DFT results

According to HSE06 ΔSCF on r2SCAN geometries, a Ga atom (with a share of the trapped electrons; neighbours O at 1.87, 1.88 and 1.92 Å; nearest metal Ga at 2.57 Å; 1.5 Å from the defect) at an O vacancy (charge 0; the missing O was bonded to 2 Ga and 2 Zn; nearest metals Ga at 1.5 Å, Ga at 1.6 Å, Zn at 2.5 Å, Zn at 3.3 Å and Zn at 3.6 Å) in low-density amorphous structure of InGaZnO$_{4}$ at 5.24 grams per cubic centimetre (remark: not checked against measurements; a learned potential made the glass) has a Ga 2p core-level binding energy shift relative to the Ga average in the defect-free film of -0.53 eV.
At the PW6B95-D3(BJ)//ωB97X-D3(BJ) level, the product complex of the gas-phase ligand exchange Rh(C2H4)2(acac) + AlH3 → RhH(C2H4)2 + AlH2(acac) (singlet; acac: acetylacetonate) (remark: not checked against measurements) shows a H$_{rel}$ (298 K, separated reactants as zero) of -250.6 kJ mol⁻¹.
At the PBEsol level, H at the coincidence interface of Rh(111) with TiN(001) (one solute atom per 1.00 nm², matched at 16:11 surface cells, rotated by 4.3°, TiN strained by 2.4% and -0.8%) (remark: the same calculation in r2SCAN missed its lab check; an idealized interface, with no sites tried inside the TiN) shows a ΔW$_{sep}$ per solute atom (Rice-Wang), solute on the Rh fracture surface, negative for embrittlement of -0.55 eV.
According to RPBE on rescaled rev-vdW-DF2 geometries, one Hf atom in Ir(100) (substitutional site, top surface layer) (remark: the same calculation in rev-vdW-DF2 missed its lab check on pure metals; the real surface reconstructs, unlike this one) has a substitution energy E$_{sub}$ (Hf on the Ir site, elemental solid reference states) of -2.60 eV and a ΔE$_{seg}$ (this site minus the equivalent site at 3.8 Å depth) of -0.47 eV.
At the rev-vdW-DF2 level, the band of the bend of NH bonded to two Si (mixed with the antisymmetric Si-N stretch of NH bonded to two Si; the 2nd highest in wavenumber of 3 such; one mode per cell) at the reacting site after the step Mo(CO)6 → Mo(CO)5* + CO on β-Si$_{3}$N$_{4}$(0001) with NH$_{2}$ and NH coverages of 6.0 and 6.0 nm⁻² (cell area 1.5 nm²) (remark: not checked against measurements; the product may have lower forms) shows an IR intensity per cell with the field normal to the surface of 8.7 km/mol.
At the HSE06 level, the point defect $\mathrm{B_{N}}$ in BN [F-43m, no. 216] (minimum-energy configuration at every charge state) (remark: not checked against measurements) shows a P$_{min}$ (q = -1, E$_{F}$ at VBM), lowest principal value of the elastic dipole tensor P$_{ij}$ (P > 0 for expansion) of 7.2 eV, an intermediate principal value of the force dipole tensor (elastic dipole, positive for dilation of the crystal) in the -1 charge state, E$_{F}$ at the valence band top of 14.4 eV and a maximum eigenvalue of the elastic dipole tensor P$_{ij}$ for q = -1 and E$_{F}$ = E$_{VBM}$ (positive = expansive) of 14.4 eV.
At the transition-state theory on ωB97M-V//r2SCAN+rVV10 level, the reaction O-H* + butanal → O-(butanal·H)* on hydroxylated monoclinic ZrO$_{2}$(-111) with 4.5 bridging OH nm⁻² (surface cell area 1.33 nm², p = 10 Pa) (remark: r2SCAN+rVV10 missed its lab check on sticking probabilities; includes a rearrangement of the surface; the product can fall back, so it assumes a further step that takes 1 s) shows a log10 of the net rate per site in s⁻¹ at 150 °C, ignoring competing reactions of -9.3, a log10 of the net rate per site in s⁻¹ at 250 °C, ignoring competing reactions of -10.2, a log10 of the net rate per site in s⁻¹ at 350 °C, ignoring competing reactions of -10.9 and a log10 of the net rate per site in s⁻¹ at 450 °C, ignoring competing reactions of -11.5.
At the harmonic transition-state theory on RPBE//rev-vdW-DF2 level, the surface reaction CH$_{3}$N(CH$_{3}$)CH$_{2}$C(CH$_{3}$)(O)O_ads → CH$_{3}$N(CH$_{2}$)CH$_{2}$C(CH$_{3}$)(O)O_ads + H_ads on single-crystal Cu(111) shows a log10(k$_{1}$/s⁻¹), forward step, T = 200 °C of 6.0, a log10(k$_{1}$/s⁻¹), forward step, T = 300 °C of 7.4, a log10(k$_{1}$/s⁻¹), forward step, T = 400 °C of 8.4 and a log10 of the reverse rate coefficient in s⁻¹ per surface site at 300 °C, for unit coverages of the reacting species of 11.5.
At the rev-vdW-DF2 level, the reaction CHCHC* → C$_{2}$H$_{2}$* + C* on Al-terminated θ-CuAl$_{2}$(001) (remark: not checked against measurements) shows a reaction energy with each species adsorbed separately of 0.53 eV.
At the scalar-relativistic r2SCAN level, an isolated pair of neutral B and P atoms (lowest electronic state found, the interaction energy over the bare nuclei's repulsion) (remark: not checked against measurements) shows a screening function at r = 0.07 Å of 0.632, a screening function at r = 0.1 Å of 0.537, a screening function at r = 0.125 Å of 0.472, a screening function at r = 0.15 Å of 0.419, a screening function at r = 0.2 Å of 0.340 and a screening function at r = 0.25 Å of 0.282.
According to r2SCAN, the point defect $\mathrm{O_{i}}$ in TiSi$_{2}$ [Cmcm, no. 63] (O at its preferred site, with 2 Si and 2 Ti in its coordination shell) has a d$_{min}$(O-Si) of 1.70 Å, a d$_{min}$(O-Ti) of 2.09 Å and a distance from O to the nearest ideal Si lattice site of 1.50 Å.
According to transition-state theory on optB88-vdW//r2SCAN+rVV10 (no better than guessing on published processes), the initial uptake of bis(ethylcyclopentadienyl)ruthenium after the inhibitor benzaldehyde (100 Pa; a layer with a one-molecule gap in each cell wherever it stays) on bare Ru(0001) versus methylated amorphous SiO2 (a model of SiOCH), with 2.8 Si-CH3 and 1.4 OH per nm² (precursor at 10 Pa) (remark: r2SCAN+rVV10 missed its lab check on sticking probabilities; first steps on ideal surfaces, not a film's selectivity; one patch of a glass that a learned potential made; the slab may have a lower form; this approach missed its lab check on selectivity; uptake on Ru(0001) may be too high; uptake on SiOCH is rough) has a base-10 logarithm of the uptake rate on Ru(0001) relative to SiOCH at 250 °C of 14.6 and a base-10 logarithm of the uptake rate on Ru(0001) relative to SiOCH at 350 °C of 11.7.
At the HSE06 level, La on Zr's site in HfZrO4 [Pc] (polar orthorhombic phase, Hf and Zr in alternate (001) planes, charge +1, spin 1, about C1 symmetry, nucleus: O with 1 O at 2.08 Å, 2 Hf at 2.20 to 2.31 Å and 2 Zr at 2.22 to 2.27 Å, 6.4 Å from the atom with the most spin) (remark: a lower, rearranged state exists; the defect's images may have set the spin's place) shows a p-orbital spin population in the atom's PAW sphere of 0.337 electrons.
At the DD-PBE0 level, two H at a single O vacancy site in amorphous In Zn oxide with In and Zn in the atomic ratio 1:2 (mean of the values at the individual sites) (remark: a learned potential made the glass; not checked against measurements) shows a ΔE per H for filling the vacancy from H$_{2}$(g), q = 0 (empty) → 0 (filled), E$_{F}$ = E$_{CBM}$ (negative = favorable) of 0.36 eV and a ΔE per H for filling the vacancy from H$_{2}$(g), q = +2 (empty) → 0 (filled), E$_{F}$ = E$_{CBM}$ (negative = favorable) of -0.12 eV.
At the r2SCAN+rVV10 with HSE06 band edges level, the point defect $\mathrm{Cr_{i}}$ in ZnTe [F-43m, no. 216] (under the most favourable growth conditions for the dopant, Δμ_Cr = 0 eV relative to the elemental phase) (remark: a lower state may be missing; the defect may not keep this charge in a larger cell; an unsure finite-size correction; not checked against measurements) shows a formation energy E$_{f}$ of the defect with charge +3 for a Fermi level at the top of the valence band of 1.08 eV.
According to r2SCAN+rVV10, the band of the Si-Cl stretch of Cl bonded to Si (one mode per cell) at the reacting site before the step SiCl2(g) + Cl* → SiCl3* (at a surface Si atom) on Cl-passivated Si(001)-2×1 (cell area 2.4 nm²) has a mean internuclear distance r of the bonds taking part in the stretch of 2.057 Å and a longitudinal interatomic force constant (Cartesian IFC) of the bond of 14.9 eV/Å².